First-principles data

compound  symmetry  system  method  remark  result
hydroxylated m-ZrO2(001) with 7.5 bridging OH/nm²  -  band of the O-H stretch of OH bonded to two Zr (one mode per cell) at the reacting site after the step O-H* + HfCl4 → O-HfCl3* + HCl, cell area 1.1 nm²  r2SCAN+rVV10  such values missed their lab check in r2SCAN+rVV10; the product may have lower forms  harmonic vibrational frequency 3812 1/cm; Morse estimate of the anharmonic vibrational wave number 3624 1/cm; harmonic wavenumber ν̃ of the deuterated analogue (D instead of H) 2775 1/cm
a Ge dangling bond (backed by two Si and one Ge) with P in place of the Ge near the interface of SiO2 on relaxed Si0.5Ge0.5(001)  -  0.5 Å into the Si0.5Ge0.5 from interface 2  HSE06 hybrid DFT  one site in one model  net spin polarization N↑ − N↓ in charge state 0 0.00 μB; distance from the P atom to its nearest bonded neighbor, Si, in the 0 charge state 2.237 Å; IAO charge on the phosphorus atom (q = 0) -0.26 e
zinc-blende SiGe  -  (Sn_Ge–V_Si) defect complex, an ordered alloy, charge 0, spin 1, about C3v symmetry, nucleus: Si with 3 Ge at 2.39 to 2.44 Å and 1 Sn at 2.70 Å, 4.31 Å from the atom with the most spin, mean of 3 alike  HSE06 hybrid DFT  the ground state is unsure; probably depends on the cell's size; the isotropic part lacks core polarization  ²⁹Si principal hyperfine coupling constant (smallest in magnitude) -20.9 MHz; ²⁹Si principal hyperfine coupling constant (intermediate in magnitude) -21.0 MHz; largest-magnitude principal value of the ²⁹Si hyperfine tensor -33.6 MHz
β-Si3N4(0001) with 6.0 NH2 and 6.0 NH per nm², after adding 5.3 HCl per nm²  -  one impact of a neutral 25 eV Ar atom, incident along the normal, on a line that passes 1.56 Å from Cl 2.5 Å above the top and 0.60 Å from H 0.7 Å above the top, slab at 0 K, depths below the host's highest atom, negative above it  r2SCAN molecular dynamics  one trajectory, not a mean  depth of the projectile at t = 39 fs -2.15 Å; depth of the projectile at t = 46 fs -1.61 Å; depth of the projectile at t = 71 fs -0.22 Å; depth of the projectile at t = 72.4 fs -0.16 Å; depth of the projectile at t = 206.8 fs -0.30 Å; depth of the projectile at t = 329 fs -3.02 Å
gaseous Nb(iPr)Cl4  -  name: tetrachloro(isopropyl)niobium  binary-encounter-Bethe (BEB) theory on G0W0 levels//ωB97X-D3(BJ)  not checked against measurements  12 eV total electron ionisation (EI) cross-section 0.536 Å²; 15 eV total electron ionisation (EI) cross-section 3.81 Å²; 20 eV total electron ionisation (EI) cross-section 10.5 Å²; 30 eV total electron ionisation (EI) cross-section 19.4 Å²; 50 eV total electron ionisation (EI) cross-section 26.1 Å²; 70 eV total electron ionisation (EI) cross-section 27.3 Å²
H-passivated Si(100)-(2×1), each dimer atom bonded to one H  -  reaction Si-H* + Sb(OEt)3 → Si-Sb(OEt)2* + EtOH (ligand exchange on a hydrogen-ended surface), 1.18 nm² surface cell  r2SCAN+rVV10  -  d(H–O) at the TS (bond formed) 1.11 Å; d(Sb–Si) at the TS (bond formed) 3.66 Å; d(Si–H) at the TS (bond cleaved) 1.96 Å; d(Sb–O) at the TS (bond cleaved) 2.12 Å; lower bound on the imaginary vibrational wavenumber of the transition state 132 1/cm
amorphous InGaZnO4  -  In atom (bonded to 6 O; to 5 O without the defect; 2.79 Å from the defect) at an O vacancy holding two H (charge 0; as one H on metal and a hydroxyl; the missing O was bonded to 3 In; nearest metals In at 2.0 Å, In at 2.2 Å, In at 2.3 Å, Zn at 3.0 Å and In at 3.2 Å)  r2SCAN meta-GGA  such values missed their lab check, which had only other elements; a learned potential made the glass; includes a lasting rearrangement of the glass; the sign means little, as η is near 1  ¹¹⁵In C_Q 191 MHz; EFG asymmetry parameter η 0.99
α-aluminium oxide  -  point defect Tc_Al, most stable configuration of each charge state  HSE06 hybrid DFT  the supercell may bias an open shell's anisotropy; not checked against measurements  ΔE^f (q = 0, hydrostatic, ΔV/V_0 = -1.5%) 186 meV; ΔE^f (q = 0, hydrostatic, ΔV/V_0 = +1.5%) -179 meV; change in defect formation energy at -2% biaxial strain in the (001) plane for charge state 0 377 meV; change in defect formation energy at +2% biaxial strain in the (001) plane for charge state 0 -381 meV; formation energy at -1% strain under [100] uniaxial stress relative to the unstrained crystal, charge state 0, energetically most favourable orientation 56 meV; formation energy at +1% strain under [100] uniaxial stress relative to the unstrained crystal, charge state 0, energetically most favourable orientation -74 meV
hydroxyl-covered monoclinic HfO2(-111) with OH densities of 2.3 nm⁻² (terminal) and 2.3 nm⁻² (bridging)  -  O atom (in C3H7AlO; bonded to C and Al, and to Hf of the surface) of the adsorbed product of the step O-H* + O-AlMe(OiPr)* → (O)2Al(OiPr)* + CH4 (earlier: AlMe2(OiPr) monomer binds at O-H and loses Me as CH4), surface coverage 0.76 nm⁻²  r2SCAN+rVV10  the product may have lower forms  bonded O–C distance 1.43 Å; bonded O–Al distance 1.76 Å; O–Hf(surf) bond length 2.41 Å; vertical position with respect to the top non-H surface atom prior to adsorption 0.7 Å
ZrB2  P6/mmm  Cd migration by the interstitial mechanism  optB86b-vdW on r2SCAN geometries  not checked against measurements; a lower path may be missing  migration energy along [001] 4.73 eV; upper bound on the migration barrier for three-dimensional diffusion 4.77 eV; interstitial migration energy E_m along a path that never takes a substitutional site 0.19 eV
polar orthorhombic (Pca21) HfO2 with Ga on 9.38% of the cation sites and V on 9.38% of the cation sites  -  no applied stress, random alloy modelled by one Hf26Ga3V3O64 SQS, single-domain, axis convention: 1 the longest axis, 3 parallel to P on the fluorite-referenced branch  r2SCAN+rVV10  -  clamped-ion elastic stiffness C33 457 GPa
TiN  Fm-3m  ordered alloy with Cl on 1 of 8 N sites, neutral Ti8N7Cl cell of symmetry Fm-3m, in tension along [100], other stresses relaxed  r2SCAN meta-GGA  not checked against measurements; earlier instabilities weren't tested; the pure host has one before its peak  ideal tensile strength (first maximum of the true stress) 26.3 GPa; engineering tensile strain at peak stress 17.5 %; change in ideal tensile strength relative to the pure host -17.4 %